DFT results

BLYP run on GeSiO4 (Cc), +2% biaxial strain in the (100) plane, other dimensions held finished: calculated band gap E_g = 4.59 eV